Calculated properties

Within transition-state theory on r²SCAN+rVV10, the reaction Ru(dmpd)2 → C14H21Ru* + H* (by C-H scission; Ru(dmpd)2 = bis(2,4-dimethylpentadienyl)ruthenium) at a full inhibitor layer of aniline (bound by aniline → C6H6N* + ½ H2; 5.4 per nm²) on pristine Cu(111) (in-plane cell area 1.48 nm², pressure of the gas 10 Pa) (remark: not checked against measurements; a surface atom is drawn up, over an unknown barrier; from a constrained structure, not a true saddle; with estimated vibrations) is found to have a log10 of the prefactor of the reaction from the adsorbed state in s⁻¹ (250 °C) of 14.4 and a log10 of the rate constant of the reaction from the adsorbed state in s⁻¹ (250 °C) of -20.9.
Within transition-state theory on r²SCAN+rVV10, the reaction Ru(dmbd)(CO)2* + H2 → Ru(dmbd)(CO)(H2)* + CO on a-HfO<sub>2</sub> substrate with 6.7 OH per nm² after the Ru(DMBD)(CO)<sub>3</sub> precursor has reacted to give surface-bound Ru(DMBD)(CO)<sub>2</sub> and free CO (in-plane cell area 1.19 nm², pressure of the gas 10 Pa) (remark: not checked against measurements; one patch of a glass that a learned potential made; the ligand could probably leave far faster unaided; the precursor's own reaction is doubtful; with estimated vibrations) is found to have a log10 of the prefactor of the reaction from the adsorbed state in s⁻¹ (250 °C) of 13.1 and a log10 of the rate constant of the reaction from the adsorbed state in s⁻¹ (250 °C) of -5.0.
The reaction HfI4 → HfI3* + I* at a full inhibitor layer of acetic acid (bound by AcOH → C2H3O2* + ½ H2; 7.6 per nm²) on pristine Ru(0001) (in-plane cell area 1.57 nm², pressure of the gas 10 Pa) was studied in transition-state theory on r²SCAN+rVV10 (remark: not checked against measurements; from a constrained structure, not a true saddle; the inhibitors move aside, over an unknown barrier; the top may be a constrained point on the way into the layer; with estimated vibrations), where its log10 of the prefactor of the reaction from the adsorbed state in s⁻¹ (250 °C) equals 12.4.
The reaction [C4H9S]* + Hf(OiPr)4 → OiPr* + [C4H9S]Hf(OiPr)3 (Hf(OiPr)4 = tetraisopropoxohafnium) at a full inhibitor layer of butanethiol (bound by BuSH → C4H9S* + ½ H2; 6.1 per nm²) on pristine W(110) (in-plane cell area 1.48 nm², pressure of the gas 10 Pa) was studied in transition-state theory on r²SCAN+rVV10 (remark: not checked against measurements; a surface atom is drawn up, over an unknown barrier; an inhibitor lifts off the surface, over an unknown barrier; from a constrained structure, not a true saddle; with estimated vibrations), where its log10 of the prefactor of the reaction from the adsorbed state in s⁻¹ (250 °C) equals 10.3 and its log10 of the rate constant of the reaction from the adsorbed state in s⁻¹ (250 °C) equals -82.6.